Calculated properties

When a Zn atom (bonded to 3 O at 1.89 to 2.01 Å and 1 N at 1.96 Å; bonded to the added N; 1.4 Å into the amorphous In3GaZn2O8 from the interface) at an O vacancy with added NH (charge 0; 0.1 Å into the amorphous In3GaZn2O8 from the interface) in a stack of amorphous HfO2 film on amorphous In3GaZn2O8 is calculated with HSE (remark: one small model of the interface; a lower structure may be missing), the q_IAO(Zn) in the ground state is 1.50 e.